Calculated properties

| formula | case | theory | remark | O 1s BE (vs. E_vac of the adsorbate-free surface, one-point calibration to experiment) [eV] | binding energy offset of the oxygen 1s photoemission peak from the substrate's own peak [eV] |
|---|---|---|---|---|---|
| α-cristobalite SiO2(101) surface with 4.9 single silanol groups per nm² | O atom (in C2H7OSi; bonded to H and Si; accepting an H bond from O, donating an H bond to O) of the adsorbed product of the step O-SiMe2(NMe2)* + H2O → O-SiMe2(OH)* + HNMe2 (earlier: SiMe2(NMe2)2 binds at O-H and loses NMe2 as HNMe2), at a coverage of 0.61/nm² | PBEsol ΔSCF on r2SCAN+rVV10 geometries | its lab check passed, but had no case like this; the product may have lower forms | 538.04 | 0.10 |